Within rev-vdW-DF2//r2SCAN+rVV10, the reaction O-Sb(OEt)2* + Sb(SiMe3)3 → O-Sb(OEt)(Sb(SiMe3)2)* + SiMe3(OEt) (ligand swap with a co-reactant; following O-H* + Sb(OEt)3 → O-Sb(OEt)2* + EtOH; the grafted Sb is bonded to one O of the surface) on α-cristobalite SiO2(101) with 4.9 single silanols per nm² (1.63 nm² cell) (remark: not checked against measurements) is found to have a transition-state energy relative to the adsorbed state of 1.20 eV, a transition state energy with respect to the isolated reactants of 0.42 eV and an Ea,rev (from adsorbed products) of 0.92 eV.

The reaction Ge-H* + InMe3 → Ge-Me* + InHMe2 (ligand's swap with surface hydrogen) on H-passivated Ge(100)-(2×1), each dimer atom bonded to one H (1.28 nm² cell) was studied in HSE06-D3(BJ)//r2SCAN+rVV10 (remark: not checked against measurements), where its transition-state energy relative to the adsorbed state equals 1.27 eV, its transition state energy with respect to the isolated reactants equals 0.58 eV, its Ea,rev (from adsorbed products) equals 1.31 eV and its maximum uphill energy along the full pathway through desorption, from any state to any later one equals 1.27 eV.

Within rev-vdW-DF2//r2SCAN+rVV10, the etch step (*Si)2(*SiCl)SiCl + ClF(g) → (*Si)2SiClF + *SiCl2 (ClF breaking the Si-Si dimer bond) on chlorine-passivated Si(100)-2×1 surface with one chlorine atom on each dimer atom (1.18 nm² cell) (remark: r2SCAN+rVV10 missed its lab check on barriers; a lower path may exist; for an etchant aimed at that atom, though a free one may go elsewhere) is found to have an intrinsic activation barrier (referenced to the adsorbed reactants) of 0.52 eV, a barrier height relative to the separated reactants of 0.30 eV and an overall activation energy (maximum energy increase from any state to any subsequent state) of 0.52 eV.

Within RPBE//r2SCAN+rVV10, the reaction N-H* + SiH3Me → N-SiH2Me* + H2 (first ligand exchange) on β-Si3N4(0001) terminated with 6.0 NH2 and 6.0 NH groups per nm² (1.50 nm² cell) (remark: r2SCAN+rVV10 missed its lab check on barriers) is found to have a transition-state energy above the adsorbed reactants of 1.72 eV, an ETS relative to the separated reactants of 1.85 eV, an activation barrier for the reverse reaction, starting from the adsorbed products of 2.02 eV and a maximum rise in energy from any state to a later one on the full reaction and desorption profile of 1.85 eV.

Within HSE06-D3(BJ)//r2SCAN+rVV10, the reaction SiH3* → SiH2* + H* (further dissociation; following SiH3(NiPr2) → SiH3* + NiPr2*; the grafted Si is bonded to one O of the surface) on clean alpha-Al2O3 (0001) (1.37 nm² cell) (remark: not checked against measurements) is found to have an Ea of 0.30 eV and an Ea,rev of 0.75 eV.